{"formula": "aqueous conversion of [Cu(C3H6NO3)(H2O)2] (distorted seesaw, singlet, ligand bound by 1 alcohol OH and 1 amine N, protonated at coordinated alcohol O) to [Cu(C3H6NO3)(H2O)] (T-shaped, singlet, ligand bound by 1 amine N and 1 carboxyl O, protonated at alcohol O)", "case": "balanced by liquid water; ligand, in any protonation state: L-serinate", "xc": "ωB97M-V/SMD//B3LYP-D4 with no outer waters", "remark": "not checked against measurements; a structure keeps a stray imaginary mode", "standard-state Gibbs free energy change (25 °C) [kJ/mol]": -10.1}